Relaxed structures from a DFT study of these cases:
- a regular As-As bond with added H near the interface of Al2O3 on As-terminated In0.5Ga0.5As(001)
- a regular As-As bond near the interface of Al2O3 on As-terminated In0.5Ga0.5As(001)

They can include metastable forms and reference structures, such as a clean host or a free molecule. Learned potentials proposed many of the starting structures, and made any amorphous part.

A periodic cell (Al58As56Ga24H5In24O81, charge +2, net moment 1 μB), relaxed in r2SCAN:
248
Lattice="11.849 0 0 0 11.7451 0 -0.5169 -0.4714 31.2563" pbc="T T T"
As 7.963 2.159 0.214
As 4.135 4.7 0.195
As 7.818 7.25 0.234
As 1.485 1.201 0.39
As 10.629 4.793 0.378
H 5.261 5.712 0.384
As 0.65 6.463 0.452
As 3.495 9.332 0.627
As 10.221 10.426 0.573
In 5.83 8.616 1.504
Ga 8.573 0.163 1.748
In 5.715 2.935 1.653
In 11.719 2.86 1.742
Ga 2.794 11.381 1.747
Ga 8.894 5.75 1.849
In 11.697 8.577 1.83
Ga 2.626 5.721 1.873
As 4.158 1.311 3.063
As 7.321 10.181 3.07
As 10.089 1.419 3.23
As 7.35 4.325 3.192
As 4.181 7.194 3.174
As 1.375 10.096 3.315
As 1.456 4.172 3.351
As 10.049 7.281 3.376
In 5.743 11.619 4.609
Ga 2.862 2.724 4.711
Ga 8.687 2.849 4.691
In 5.715 5.732 4.711
In 11.679 5.726 4.738
Ga 2.832 8.638 4.693
Ga 8.657 8.775 4.706
In 11.622 11.61 4.72
As 7.335 1.33 6.111
As 7.301 7.258 6.136
As 4.163 10.164 6.123
As 1.44 1.303 6.151
As 4.179 4.211 6.179
As 10.042 4.288 6.176
As 1.447 7.2 6.162
As 10.036 10.165 6.195
Ga 8.682 -0.106 7.633
In 11.681 2.802 7.611
Ga 2.783 5.704 7.61
Ga 8.674 5.787 7.621
In 11.669 8.664 7.632
Ga 2.794 11.589 7.636
In 5.775 2.767 7.667
In 5.729 8.706 7.652
As 4.156 1.305 9.112
As 10.072 1.337 9.063
As 1.416 4.273 9.081
As 7.338 4.301 9.091
As 4.135 7.179 9.056
As 10.048 7.217 9.098
As 1.425 10.132 9.092
As 7.339 10.174 9.1
Ga 8.729 2.825 10.531
In 5.765 -0.133 10.63
In 11.666 -0.13 10.557
Ga 2.786 2.805 10.552
In 5.699 5.738 10.587
In 11.623 5.709 10.568
Ga 2.774 8.621 10.551
Ga 8.696 8.71 10.585
As 1.391 1.381 11.994
As 7.379 1.409 12.02
As 1.376 7.17 12.004
As 7.31 7.22 12.01
As 4.187 10.041 11.993
As 10.087 10.167 12.042
As 4.13 4.241 12.059
As 10.08 4.205 12.053
Ga 2.798 -0.161 13.313
Ga 8.658 5.707 13.422
Ga 8.77 -0.016 13.499
Ga 2.675 5.667 13.501
In -0.188 8.656 13.525
In -0.164 2.785 13.617
In 5.805 2.842 13.573
In 5.755 8.633 13.615
As 4.148 1.241 14.783
As 1.444 10.238 14.818
As 4.015 7.104 14.935
As 9.978 7.136 14.874
As 7.423 10.264 14.887
As 1.391 4.245 15.142
As 7.326 4.412 15.063
As 10.135 1.332 15.151
Ga 2.86 8.847 16.282
Ga 8.786 8.776 16.324
In 5.628 -0.208 16.378
Ga 2.788 2.516 16.407
Ga 8.706 2.925 16.485
In 11.528 5.779 16.496
In -0.087 -0.243 16.634
In 5.52 5.711 16.595
As 0.764 7.966 17.501
As 6.589 7.967 17.507
H 8.422 0.313 17.734
As 2.133 0.574 17.778
As 7.319 1.355 17.766
As 4.563 3.502 17.753
As 10.648 9.452 17.934
As 4.671 9.59 17.86
As 9.985 4.497 18.236
H 1.093 7.683 18.953
Al 3.006 3.957 19.434
O 9.605 -0.257 19.727
O 1.401 4.663 19.737
O 6.872 5.897 19.813
Al -0.164 3.735 19.851
Al 6.915 7.847 19.906
O 0.002 1.947 19.955
Al 8.627 5.71 19.96
Al 1.579 1.047 20.082
Al 7.466 1.743 20.198
O 6.935 9.619 20.181
O 4.524 0.352 20.302
O 8.77 7.482 20.395
Al 10.404 1.034 20.487
O 9.141 2.324 20.504
Al 8.333 10.665 20.517
O 2.744 2.5 20.646
O 3.815 5.167 20.552
Al 5.632 10.828 20.635
O 6.096 2.8 20.692
Al 4.502 1.964 20.751
Al 5.471 5.75 20.869
O 7.133 0.167 20.959
Al 2.12 5.849 21.029
O 5.45 7.518 21.078
O 1.161 -0.128 21.285
O 2.626 7.523 21.41
O 11.143 3.864 21.573
O 8.742 4.957 21.586
O 0.374 6.398 21.584
Al 9.851 8.241 21.652
O -0.306 8.896 21.853
O 9.128 9.862 21.878
Al 9.338 3.32 21.993
Al 4.139 8.319 22.003
O 4.733 10.037 22.017
O 10.508 0.714 22.265
Al 6.181 3.333 22.446
O 6.243 5.133 22.397
Al 1.073 7.844 22.403
Al 0.657 10.4 22.374
O 4.414 2.654 22.488
O 1.972 4.761 22.483
O 7.794 2.546 22.62
Al 0.172 4.997 22.61
Al 2.706 3.195 22.704
Al 7.933 5.903 22.903
O 9.298 7.161 22.986
O 1.921 9.385 23.057
Al 9.739 10.833 23.223
Al 11.415 1.826 23.32
O 1.243 2.406 23.287
O 10.096 2.975 23.649
Al 4.79 10.974 23.579
O 5.888 0.744 23.729
O 4.104 7.718 23.71
O 11.422 10.735 23.833
O 8.476 0.016 24.011
Al 7.476 1.47 23.989
O 3.531 0.51 24.111
O 1.239 7.254 24.097
O 7.096 7.062 24.212
O 6.123 3.149 24.298
O 11.427 5.161 24.3
Al 4.635 1.943 24.403
O 8.323 4.855 24.365
O 6.132 10.017 24.384
O 9.06 9.441 24.529
O 3.222 3.305 24.591
Al 8.807 7.72 24.615
Al 2.584 8.539 24.561
Al 5.402 7.186 24.767
Al 9.955 4.265 24.865
O 3.753 9.963 24.859
O -0.038 1.417 25.018
Al 7.718 10.447 24.976
Al 6.689 4.631 25.08
Al 1.529 2.41 25.176
O 5.128 5.48 25.247
Al 0.839 6.003 25.326
Al -0.127 -0.274 25.403
Al 3.015 -0.293 25.667
O 7.902 1.65 25.793
Al 3.622 4.617 25.777
O 2.515 5.916 25.94
O 9.53 7.006 25.994
Al 5.31 9.845 25.991
O 1.342 10.775 26.02
O 4.941 1.975 26.239
O 0.994 3.748 26.183
O 2.454 1.322 26.26
O 5.319 8.086 26.302
O 2.214 8.439 26.321
O 9.871 3.441 26.422
O 10.325 0.025 26.488
Al 9.533 1.654 26.577
O 7.112 10.226 26.619
Al 6.56 2.33 26.728
O 6.833 4.087 26.725
O 0.308 6.662 26.916
O 4.417 11.127 26.872
Al 10.619 7.528 27.225
O 11.149 9.236 27.292
O 3.51 3.86 27.427
Al 1.135 9.533 27.355
Al 3.518 2.047 27.492
Al 2.176 6.977 27.462
Al 1.118 3.677 27.932
Al 5.233 7.616 28.03
Al 10.598 10.811 27.996
Al 9.703 3.704 28.262
Al 6.768 4.827 28.32
O 3.854 6.537 28.258
Al 7.649 10.036 28.304
O 9.377 1.933 28.352
O 6.885 2.042 28.406
O 6.617 6.564 28.356
O 0.4 11.132 28.507
O 1.834 2.139 28.572
O 11.363 4.116 28.642
O 8.32 8.499 28.594
Al 4.748 11.238 28.631
O 8.476 4.891 28.745
O 1.707 5.293 28.685
O 1.781 8.431 28.669
O 9.025 11.131 28.718
O 10.326 6.765 28.823
O 4.723 9.159 28.77
O 4.43 1.352 28.892
Al 3.634 4.893 28.953
O 6.524 11.218 29.03
Al 8.423 6.826 29.093
Al 7.995 0.838 29.18
O 5.417 4.109 29.195
O 2.969 11.028 29.16
Al 1.585 0.475 29.278
Al -0.067 5.751 29.276
Al 3.081 9.264 29.566
Al 5.656 2.371 29.673
H 9.078 9.302 30.627
H 10.684 10.866 31.111

A periodic cell (Al58As56Ga24H5In24O81, net moment 1 μB), relaxed in r2SCAN:
248
Lattice="11.849 0 0 0 11.7451 0 -0.5169 -0.4714 31.2563" pbc="T T T"
As 7.344 7.02 0.147
H 8.393 8.12 0.057
As 7.924 2.165 0.244
As 4.039 4.648 0.176
As 10.527 4.848 0.328
As 10.478 10.706 0.264
As 1.351 1.168 0.361
H 5.151 5.66 0.395
As 0.548 6.535 0.484
As 3.449 9.343 0.618
In 5.733 8.558 1.598
Ga 8.753 0.002 1.699
In 5.677 2.873 1.676
In 11.616 2.891 1.691
In 11.47 8.76 1.723
Ga 2.686 11.361 1.732
Ga 8.727 5.812 1.789
Ga 2.529 5.734 1.86
As 7.298 10.174 3.043
As 4.073 1.286 3.06
As 10.048 1.43 3.232
As 7.292 4.311 3.194
As 4.079 7.168 3.218
As 1.373 4.163 3.324
As 9.973 7.295 3.303
As 1.293 10.059 3.304
In 5.72 11.613 4.569
Ga 2.795 2.724 4.693
Ga 8.633 2.837 4.681
In 5.653 5.714 4.706
In 11.605 5.76 4.677
Ga 2.744 8.636 4.698
Ga 8.601 8.762 4.673
In 11.59 11.612 4.7
As 7.285 1.321 6.115
As 7.256 7.246 6.131
As 4.127 10.159 6.105
As 1.394 1.3 6.156
As 4.118 4.197 6.182
As 10.001 4.299 6.154
As 1.373 7.186 6.166
As 9.99 10.157 6.174
In 11.635 2.811 7.587
Ga 2.729 5.697 7.596
Ga 8.635 5.782 7.6
In 5.688 8.701 7.63
In 11.615 8.668 7.623
Ga 2.765 11.582 7.614
Ga 8.647 11.624 7.61
In 5.728 2.76 7.653
As 4.122 1.293 9.118
As 10.037 1.331 9.053
As 1.376 4.263 9.086
As 7.303 4.292 9.088
As 4.094 7.171 9.051
As 10.009 7.209 9.104
As 1.394 10.124 9.088
As 7.306 10.163 9.1
In 11.641 -0.128 10.533
Ga 2.756 2.797 10.538
Ga 8.7 2.816 10.51
Ga 2.745 8.611 10.535
In 5.738 -0.142 10.617
In 5.671 5.734 10.563
In 11.597 5.706 10.555
Ga 8.666 8.704 10.573
As 1.371 1.37 11.998
As 7.356 1.402 12.024
As 1.351 7.162 12.014
As 7.279 7.211 12.012
As 4.159 10.035 11.997
As 10.07 10.165 12.042
As 4.107 4.236 12.062
As 10.056 4.195 12.052
Ga 2.779 -0.168 13.309
Ga 8.642 5.702 13.403
Ga 8.756 -0.024 13.48
Ga 2.664 5.665 13.494
In -0.197 8.656 13.512
In -0.174 2.784 13.604
In 5.782 2.838 13.557
In 5.733 8.627 13.602
As 4.134 1.233 14.795
As 1.428 10.238 14.835
As 9.962 7.129 14.87
As 7.411 10.255 14.885
As 4.003 7.1 14.96
As 7.314 4.408 15.062
As 10.129 1.328 15.151
As 1.388 4.231 15.154
Ga 2.852 8.848 16.297
Ga 8.785 8.771 16.314
In 5.63 -0.221 16.365
Ga 2.784 2.5 16.425
Ga 8.701 2.919 16.46
In 11.525 5.779 16.478
In -0.089 -0.246 16.63
In 5.535 5.712 16.595
As 0.753 7.964 17.511
As 6.6 7.964 17.537
H 8.443 0.302 17.724
As 2.129 0.562 17.809
As 7.337 1.34 17.757
As 4.581 3.483 17.771
As 10.636 9.448 17.936
As 4.685 9.598 17.89
As 9.993 4.509 18.253
H 1.067 7.665 18.964
Al 3.03 3.968 19.432
O 1.428 4.674 19.732
O 9.623 -0.273 19.76
Al -0.141 3.739 19.836
O 6.917 5.897 19.842
Al 6.943 7.845 19.933
O 0.027 1.947 19.976
Al 8.671 5.718 20.005
Al 1.609 1.049 20.109
Al 7.498 1.734 20.174
O 6.962 9.615 20.206
O 4.547 0.389 20.305
Al 10.431 1.026 20.489
O 9.169 2.315 20.512
O 8.786 7.482 20.501
O 3.848 5.177 20.558
Al 8.349 10.659 20.556
Al 5.637 10.834 20.595
Al 4.55 2.012 20.715
O 2.767 2.523 20.675
O 6.162 2.822 20.69
Al 5.509 5.752 20.889
O 7.145 0.171 20.952
Al 2.146 5.868 21.016
O 5.478 7.518 21.092
O 1.186 -0.114 21.331
O 2.65 7.544 21.391
O 11.168 3.873 21.556
O 8.799 4.975 21.641
O 0.394 6.415 21.562
Al 9.86 8.247 21.756
O -0.298 8.902 21.903
O 9.131 9.871 21.941
Al 9.375 3.316 21.99
Al 4.164 8.332 21.995
O 4.742 10.053 21.993
O 10.544 0.693 22.267
Al 6.232 3.344 22.449
O 6.297 5.147 22.417
Al 1.104 7.847 22.403
Al 0.673 10.407 22.412
O 4.469 2.693 22.467
O 1.996 4.783 22.47
O 7.841 2.559 22.643
Al 0.192 5.01 22.583
Al 2.749 3.215 22.652
Al 7.987 5.91 22.96
O 9.343 7.175 23.129
O 1.937 9.383 23.068
Al 9.775 10.878 23.242
Al -0.369 1.809 23.299
O 1.286 2.439 23.251
O 10.143 2.937 23.624
Al 4.816 10.999 23.554
O 5.917 0.764 23.736
O 4.137 7.729 23.696
O 11.441 10.746 23.872
O 8.501 0.032 24.03
Al 7.498 1.493 24.017
O 3.557 0.552 24.081
O 1.316 7.204 24.062
O 6.172 3.156 24.299
O 11.435 5.157 24.268
O 7.113 7.053 24.265
Al 4.665 1.974 24.398
O 8.391 4.868 24.433
O 6.158 10.034 24.355
O 3.265 3.337 24.568
Al 2.621 8.541 24.559
O 9.073 9.439 24.616
Al 8.756 7.735 24.747
Al 5.404 7.179 24.779
O 3.778 10.004 24.823
Al 10.02 4.188 24.853
O 0.046 1.434 24.991
Al 7.726 10.47 24.987
Al 1.583 2.454 25.137
Al 6.735 4.62 25.121
O 5.177 5.471 25.244
Al 0.956 5.897 25.272
Al -0.085 -0.237 25.436
Al 3.048 -0.243 25.642
O 7.905 1.644 25.826
Al 3.683 4.619 25.79
O 2.625 5.959 25.921
Al 5.31 9.88 25.967
O 1.402 10.821 25.998
O 1.053 3.857 26.104
O 2.484 1.377 26.235
O 4.944 2.021 26.239
O 9.292 7.147 26.344
O 5.294 8.128 26.266
O 2.262 8.486 26.309
O 9.944 3.396 26.417
O 10.377 0.077 26.511
Al 9.516 1.646 26.645
O 7.081 10.265 26.611
O 0.366 6.698 26.726
Al 6.561 2.319 26.771
O 6.839 4.059 26.75
O 4.425 11.168 26.852
Al 10.814 7.605 27.165
O 11.221 9.311 27.227
O 3.477 3.89 27.449
Al 2.218 7.01 27.44
Al 1.215 9.618 27.362
Al 3.516 2.072 27.512
Al 1.191 3.76 27.89
O 6.694 6.564 28.01
Al 5.279 7.646 27.997
Al 10.623 10.841 28.035
Al 8.559 6.869 28.245
Al 9.773 3.717 28.277
Al 6.806 4.85 28.342
O 3.911 6.563 28.26
Al 7.626 10.081 28.302
O 9.386 1.974 28.401
O 6.892 2.055 28.44
O 1.834 2.175 28.539
O 8.566 4.987 28.527
O 0.451 11.162 28.461
O -0.419 4.149 28.613
O 1.704 5.41 28.631
O 1.81 8.458 28.642
O 8.243 8.534 28.581
O 9 11.186 28.636
Al 4.748 11.266 28.625
O 10.443 6.826 28.697
O 4.74 9.183 28.739
O 4.439 1.386 28.892
Al 3.676 4.937 28.985
O 6.511 11.247 29.039
O 2.976 11.051 29.141
Al 7.987 0.857 29.243
O 5.433 4.144 29.184
Al 1.589 0.513 29.299
Al -0.061 5.771 29.342
Al 3.107 9.28 29.579
Al 5.664 2.401 29.719
H 9.018 9.32 30.755

A periodic cell (Al58As56Ga24H5In24O81, net moment 1 μB), relaxed in r2SCAN:
248
Lattice="11.849 0 0 0 11.7451 0 -0.5169 -0.4714 31.2563" pbc="T T T"
As 7.96 2.142 0.208
As 4.137 4.714 0.209
As 7.896 7.379 0.235
As 1.319 1.075 0.359
As 10.671 4.851 0.403
H 5.26 5.726 0.376
As 10.664 10.793 0.378
As 0.661 6.56 0.511
As 3.482 9.338 0.626
H 8.784 8.504 0.717
In 5.81 8.664 1.536
Ga 8.803 0.058 1.683
In 5.754 2.917 1.663
In 11.76 2.877 1.73
Ga 2.76 11.395 1.741
In 11.614 8.768 1.776
Ga 2.641 5.774 1.892
Ga 8.943 5.814 1.871
As 7.391 10.197 3.045
As 4.166 1.314 3.055
As 10.124 1.454 3.236
As 7.386 4.354 3.177
As 4.216 7.21 3.207
As 1.488 4.193 3.348
As 1.41 10.093 3.347
As 10.117 7.33 3.384
In 5.803 11.642 4.571
Ga 2.896 2.745 4.707
Ga 8.723 2.874 4.68
In 5.753 5.742 4.715
In 11.729 5.764 4.734
Ga 2.871 8.667 4.713
Ga 8.687 8.785 4.701
In 11.666 11.641 4.712
As 7.366 1.357 6.111
As 7.337 7.273 6.147
As 4.223 10.195 6.124
As 1.475 1.33 6.16
As 4.212 4.226 6.188
As 10.081 4.32 6.171
As 1.49 7.221 6.182
As 10.069 10.189 6.188
Ga 8.718 -0.086 7.616
In 11.71 2.827 7.602
Ga 2.82 5.72 7.613
Ga 8.712 5.806 7.613
In 5.767 8.725 7.65
In 11.698 8.689 7.626
Ga 2.836 11.61 7.622
In 5.805 2.781 7.663
As 4.187 1.322 9.122
As 10.102 1.358 9.064
As 1.445 4.292 9.088
As 7.37 4.319 9.095
As 4.168 7.199 9.066
As 10.079 7.239 9.106
As 1.46 10.155 9.092
As 7.375 10.198 9.105
In -0.153 -0.11 10.542
Ga 2.812 2.821 10.543
Ga 8.756 2.841 10.519
Ga 2.803 8.636 10.54
In 5.794 -0.12 10.623
In 11.653 5.725 10.558
In 5.734 5.753 10.577
Ga 8.728 8.731 10.577
As 1.416 1.399 11.999
As 7.403 1.429 12.026
As 1.397 7.19 12.008
As 7.334 7.242 12.014
As 4.209 10.062 11.998
As 10.117 10.19 12.048
As 10.102 4.224 12.055
As 4.155 4.26 12.063
Ga 2.817 -0.146 13.306
Ga 8.681 5.726 13.41
Ga 8.793 -0.001 13.485
Ga 2.698 5.687 13.486
In -0.159 8.67 13.513
In -0.143 2.802 13.607
In 5.821 2.856 13.562
In 5.777 8.65 13.604
As 4.161 1.259 14.79
As 1.454 10.264 14.825
As 4.03 7.125 14.941
As 9.995 7.155 14.876
As 7.442 10.284 14.889
As 1.411 4.262 15.143
As 7.34 4.434 15.062
As 10.15 1.354 15.153
Ga 8.81 8.795 16.32
Ga 2.87 8.867 16.28
In 5.648 -0.195 16.364
Ga 2.8 2.532 16.409
Ga 8.717 2.941 16.468
In 11.544 5.793 16.487
In -0.07 -0.225 16.621
In 5.537 5.728 16.585
As 0.778 7.98 17.507
As 6.605 7.983 17.511
H 8.438 0.336 17.734
As 2.137 0.597 17.792
As 7.332 1.374 17.759
As 4.571 3.519 17.765
As 10.667 9.471 17.938
As 4.692 9.614 17.868
As 9.989 4.515 18.237
H 1.107 7.691 18.959
Al 2.999 3.958 19.432
O 9.596 -0.254 19.741
O 1.396 4.666 19.74
O 6.871 5.895 19.819
Al -0.175 3.743 19.852
Al 6.913 7.844 19.907
O -0.01 1.955 19.965
Al 8.628 5.708 19.965
Al 1.57 1.058 20.086
Al 7.46 1.745 20.186
O 6.932 9.612 20.197
O 4.504 0.361 20.316
O 8.767 7.481 20.401
Al 10.397 1.038 20.496
O 9.133 2.327 20.514
Al 8.321 10.667 20.524
O 3.809 5.168 20.556
Al 5.611 10.823 20.61
O 2.733 2.51 20.66
O 6.095 2.801 20.699
Al 4.494 1.976 20.75
O 7.114 0.169 20.942
Al 5.467 5.746 20.87
Al 2.115 5.849 21.03
O 5.444 7.513 21.079
O 1.142 -0.119 21.288
O 2.62 7.526 21.399
O 11.134 3.872 21.575
O 8.735 4.957 21.594
O 0.37 6.399 21.584
Al 9.84 8.241 21.658
O -0.316 8.898 21.846
O 9.118 9.863 21.885
Al 9.331 3.321 22.003
Al 4.133 8.318 22
O 4.722 10.035 22.007
O 10.497 0.718 22.274
O 6.235 5.13 22.399
Al 1.069 7.853 22.388
Al 0.642 10.405 22.376
O 4.408 2.662 22.489
Al 6.176 3.329 22.452
O 1.97 4.768 22.488
O 7.791 2.546 22.633
Al 0.169 4.997 22.615
Al 2.698 3.199 22.71
Al 7.923 5.9 22.912
O 9.286 7.162 22.992
O 1.917 9.393 23.043
Al 9.726 10.83 23.232
Al 11.408 1.828 23.326
O 1.231 2.418 23.287
Al 4.78 10.974 23.572
O 5.877 0.744 23.727
O 10.096 2.983 23.657
O 4.093 7.714 23.704
O 11.405 10.722 23.834
O 8.458 0.009 24.01
Al 7.463 1.468 23.998
O 3.519 0.509 24.107
O 1.23 7.273 24.08
O 7.082 7.055 24.217
O 6.112 3.144 24.3
O 11.423 5.166 24.302
Al 4.621 1.941 24.41
O 8.313 4.85 24.372
O 6.12 10.013 24.374
O 9.045 9.435 24.534
O 3.21 3.298 24.596
Al 8.797 7.713 24.627
Al 2.572 8.55 24.561
Al 5.384 7.175 24.768
O 3.746 9.962 24.848
Al 9.951 4.269 24.883
O -0.033 1.397 25.008
Al 7.701 10.441 24.977
Al 6.676 4.623 25.089
Al 1.52 2.397 25.188
O 5.111 5.47 25.248
Al 0.821 6.043 25.311
Al -0.138 -0.287 25.409
Al 3.007 -0.299 25.667
O 7.887 1.642 25.795
Al 3.601 4.609 25.791
O 2.486 5.901 25.93
O 9.53 6.983 25.99
Al 5.298 9.838 25.99
O 1.34 10.751 25.984
O 4.923 1.97 26.239
O 0.972 3.71 26.205
O 2.446 1.308 26.267
O 5.298 8.078 26.294
O 2.212 8.429 26.318
O 9.855 3.431 26.431
O 10.318 0.023 26.49
Al 9.511 1.642 26.601
O 7.087 10.214 26.611
Al 6.542 2.315 26.735
O 6.817 4.072 26.728
O 0.293 6.683 26.885
O 4.404 11.117 26.868
Al 10.599 7.515 27.246
O 11.131 9.226 27.287
O 3.493 3.853 27.438
Al 1.121 9.534 27.353
Al 3.495 2.038 27.515
Al 2.137 6.964 27.472
Al 1.093 3.666 27.95
Al 5.202 7.6 28.026
Al 10.588 10.796 28.011
O 3.825 6.518 28.247
Al 9.685 3.693 28.282
Al 6.748 4.82 28.32
O 6.587 6.552 28.343
Al 7.637 10.01 28.296
O 9.364 1.926 28.366
O 6.872 2.007 28.399
O 0.414 11.119 28.444
O 8.333 8.469 28.523
O 1.825 2.126 28.585
Al 4.731 11.226 28.635
O 11.344 4.091 28.667
O 8.452 4.88 28.746
O 1.67 5.287 28.693
O 1.764 8.428 28.664
O 8.991 11.13 28.668
O 10.322 6.732 28.834
O 4.694 9.143 28.758
O 4.428 1.342 28.895
Al 3.612 4.883 28.974
O 6.503 11.179 29.03
Al 8.406 6.816 29.101
Al 7.975 0.814 29.198
O 5.409 4.09 29.194
O 2.955 11.024 29.157
Al 1.557 0.457 29.298
Al -0.105 5.707 29.378
Al 3.06 9.259 29.573
Al 5.664 2.354 29.689
H 9.387 9.469 30.63

A periodic cell (Al58As56Ga24H5In24O81, net moment 1 μB), relaxed in r2SCAN:
248
Lattice="11.849 0 0 0 11.7451 0 -0.5169 -0.4714 31.2563" pbc="T T T"
As 7.949 2.136 0.211
As 4.067 4.63 0.189
As 7.809 7.226 0.208
As 10.246 10.409 0.173
H 11.381 11.475 0.205
As 1.417 1.15 0.389
As 10.652 4.831 0.404
H 5.162 5.663 0.385
As 0.636 6.547 0.515
As 3.51 9.33 0.628
In 5.843 8.641 1.539
In 5.755 2.89 1.652
In 11.723 2.868 1.749
Ga 8.814 11.716 1.691
In 11.538 8.766 1.756
Ga 2.783 11.373 1.751
Ga 2.606 5.735 1.877
Ga 8.951 5.805 1.896
As 4.165 1.302 3.067
As 7.376 10.173 3.072
As 10.104 1.411 3.223
As 7.369 4.338 3.177
As 4.201 7.177 3.177
As 1.376 10.071 3.305
As 1.466 4.17 3.361
As 10.108 7.318 3.402
In 5.783 11.613 4.586
Ga 2.877 2.72 4.714
Ga 8.7 2.846 4.666
In 5.729 5.721 4.709
In 11.708 5.74 4.744
Ga 2.844 8.637 4.675
Ga 8.666 8.758 4.718
In 11.653 11.61 4.704
As 7.352 1.333 6.11
As 4.187 10.162 6.112
As 1.454 1.302 6.159
As 4.194 4.205 6.188
As 10.057 4.289 6.167
As 1.476 7.204 6.174
As 7.312 7.245 6.152
As 10.056 10.167 6.191
Ga 8.705 -0.107 7.618
In 11.691 2.804 7.599
Ga 2.802 5.703 7.609
Ga 8.692 5.779 7.612
In 5.74 8.705 7.644
In 11.684 8.668 7.626
Ga 2.816 11.583 7.62
In 5.79 2.76 7.661
As 4.17 1.299 9.116
As 10.086 1.338 9.066
As 1.427 4.272 9.082
As 7.352 4.297 9.096
As 4.15 7.178 9.066
As 10.063 7.215 9.1
As 1.443 10.133 9.096
As 7.355 10.177 9.099
In -0.168 -0.129 10.545
Ga 2.796 2.802 10.537
Ga 8.741 2.821 10.52
Ga 2.787 8.617 10.543
In 5.778 -0.138 10.62
In 5.717 5.734 10.577
In 11.638 5.705 10.556
Ga 8.71 8.711 10.57
As 1.402 1.383 11.997
As 7.387 1.41 12.025
As 1.38 7.171 12.008
As 7.319 7.224 12.012
As 4.194 10.044 11.998
As 10.099 10.171 12.044
As 4.138 4.24 12.06
As 10.088 4.206 12.054
Ga 2.804 -0.162 13.306
Ga 8.668 5.709 13.408
Ga 8.778 -0.018 13.483
Ga 2.684 5.669 13.485
In -0.175 8.655 13.511
In -0.155 2.786 13.607
In 5.806 2.84 13.561
In 5.763 8.634 13.604
As 4.148 1.244 14.79
As 1.438 10.25 14.823
As 4.016 7.109 14.939
As 9.98 7.14 14.873
As 7.428 10.271 14.889
As 1.398 4.246 15.144
As 7.327 4.419 15.06
As 10.137 1.338 15.151
Ga 8.795 8.781 16.317
Ga 2.858 8.854 16.275
In 5.637 -0.207 16.366
Ga 2.788 2.516 16.412
Ga 8.705 2.927 16.468
In 11.531 5.781 16.485
In -0.082 -0.237 16.622
In 5.527 5.715 16.585
As 0.764 7.969 17.503
As 6.592 7.973 17.51
H 8.428 0.323 17.737
As 2.125 0.582 17.795
As 7.322 1.362 17.764
As 4.561 3.507 17.765
As 10.651 9.458 17.934
As 4.675 9.601 17.865
As 9.979 4.508 18.238
H 1.091 7.679 18.955
Al 2.994 3.96 19.432
O 9.596 -0.256 19.743
O 1.391 4.668 19.739
O 6.866 5.897 19.819
Al -0.18 3.744 19.852
Al 6.908 7.846 19.906
O -0.013 1.955 19.967
Al 8.622 5.709 19.965
Al 1.566 1.057 20.088
Al 7.459 1.744 20.191
O 6.928 9.617 20.192
O 4.509 0.365 20.31
O 8.762 7.483 20.4
Al 10.395 1.037 20.5
O 9.131 2.325 20.518
Al 8.32 10.667 20.527
O 3.806 5.173 20.551
Al 5.613 10.828 20.617
Al 4.494 1.981 20.744
O 2.731 2.51 20.656
O 6.096 2.804 20.699
Al 5.462 5.75 20.87
O 7.116 0.17 20.95
Al 2.111 5.853 21.026
O 5.44 7.518 21.08
O 1.14 -0.117 21.293
O 2.616 7.531 21.397
O 11.131 3.875 21.575
O 8.73 4.958 21.594
O 0.366 6.401 21.584
Al 9.836 8.242 21.658
O -0.32 8.901 21.847
O 9.113 9.863 21.889
Al 9.329 3.323 22.006
Al 4.128 8.323 21.999
O 4.717 10.041 22.007
O 10.497 0.715 22.277
O 6.231 5.133 22.399
Al 1.065 7.856 22.388
Al 0.636 10.407 22.379
O 4.407 2.665 22.486
Al 6.174 3.332 22.454
O 1.971 4.774 22.484
O 7.788 2.548 22.636
Al 0.169 4.997 22.614
Al 2.698 3.204 22.707
Al 7.92 5.9 22.912
O 9.28 7.163 22.991
O 1.913 9.396 23.044
Al 9.722 10.828 23.239
Al 11.408 1.83 23.325
O 1.228 2.429 23.281
Al 4.774 10.978 23.573
O 5.874 0.747 23.733
O 10.095 2.984 23.658
O 4.089 7.718 23.703
O 11.401 10.718 23.841
O 8.454 0.01 24.014
Al 7.462 1.472 24.004
O 3.515 0.515 24.107
O 1.226 7.276 24.08
O 7.08 7.053 24.221
O 6.109 3.151 24.303
O 11.421 5.168 24.299
Al 4.619 1.946 24.412
O 8.311 4.85 24.371
O 6.112 10.011 24.37
O 9.037 9.435 24.538
O 3.208 3.303 24.592
Al 8.795 7.712 24.628
Al 2.569 8.551 24.561
Al 5.38 7.179 24.766
O 3.738 9.968 24.848
Al 9.95 4.271 24.885
O -0.023 1.394 24.999
Al 7.691 10.441 24.976
Al 6.674 4.631 25.092
Al 1.519 2.402 25.183
O 5.107 5.474 25.247
Al 0.815 6.046 25.312
Al -0.139 -0.284 25.414
Al 3.003 -0.292 25.669
O 7.884 1.651 25.8
Al 3.597 4.614 25.788
O 2.482 5.906 25.928
O 9.54 6.975 25.98
Al 5.292 9.842 25.989
O 1.337 10.762 26.006
O 4.92 1.98 26.24
O 0.966 3.716 26.199
O 2.446 1.317 26.264
O 5.29 8.082 26.292
O 2.209 8.433 26.319
O 9.855 3.434 26.434
O 10.327 0.037 26.497
Al 9.503 1.646 26.616
O 7.073 10.222 26.608
Al 6.539 2.329 26.737
O 6.815 4.087 26.735
O 0.291 6.691 26.885
O 4.399 11.124 26.867
Al 10.594 7.525 27.243
O 11.134 9.235 27.276
O 3.481 3.856 27.433
Al 1.12 9.531 27.357
Al 3.495 2.043 27.512
Al 2.134 6.965 27.471
Al 1.09 3.672 27.944
Al 5.196 7.606 28.023
Al 10.577 10.792 28.016
O 3.823 6.519 28.248
Al 9.683 3.706 28.284
Al 6.747 4.841 28.33
Al 7.639 10.012 28.29
O 9.352 1.944 28.378
O 6.859 2.012 28.398
O 6.587 6.575 28.353
O 8.357 8.471 28.459
O 0.393 11.122 28.485
O 1.816 2.13 28.58
Al 4.728 11.229 28.633
O 8.975 11.156 28.635
O 11.343 4.1 28.67
O 8.457 4.903 28.741
O 1.668 5.296 28.687
O 1.762 8.428 28.667
O 10.332 6.743 28.836
O 4.688 9.147 28.753
O 4.419 1.345 28.896
Al 3.607 4.88 28.969
O 6.497 11.175 29.03
Al 8.43 6.844 29.097
Al 7.954 0.816 29.198
O 5.397 4.099 29.185
O 2.948 11.024 29.152
Al 1.559 0.464 29.291
Al -0.097 5.717 29.373
Al 3.059 9.261 29.573
Al 5.655 2.363 29.692
H 6.417 5.608 31.002
